Calculated properties

crystal & case & theory & remark & E_ads (negative if bound) [eV] \\
\hline
NH3(ad) on an Ir(111) slab preloaded with 1.2 C5H4Et groups per nm² & lateral cell area: 1.61 nm² & r2SCAN+rVV10//rev-vdW-DF2 & the same calculation in rev-vdW-DF2 missed its lab check on clean surfaces & -1.19 \\